{"formula": "Sr3ZnTa2O9", "sg": "P-3m1", "xc": "hybrid DFT (HSE06)", "calculated least direct gap [eV]": 5.29, "calculated band gap with spin-orbit coupling [eV]": 4.91, "calculated least direct gap with spin-orbit coupling [eV]": 5.22}